With r²SCAN, we obtain for K3CoF6 (Fm-3m) (gap: own, wavelength: 589, thickness: 500) a birefringence at 589 nm of 0.000. With r²SCAN+rVV10, we obtain for calcium bismuth chloride (Ca2BiCl) (R-3m, no. 166) (gap: own, wavelength: 589, thickness: 500) a birefringence at 589 nm of 0.791.